DFT results

When CH₃CH₂C(a) → CH₃CHC(a) + H(a) on the Ru(10-15) facet is calculated with rev-vdW-DF2 (remark: this method missed its lab check), the Ea from the adsorbed reactant is 0.40 eV.
We ran optB88-vdW//rev-vdW-DF2 on the reaction MoO2(acac)2* → MoO2(CH3C(O)CC(CH3)O)(acac)* + H* on Mo(110) precovered with 11.4 Si per nm² (1.75 nm² cell, acac: acetylacetonate) (remark: the same calculation in rev-vdW-DF2 missed its lab check on clean surfaces' barriers; the barrier may be too high, as the path starts above the reactants' lowest state) and found that its Ea from the adsorbed reactant is 1.92 eV and its transition-state energy referenced to the vapour-phase reactant is -1.43 eV.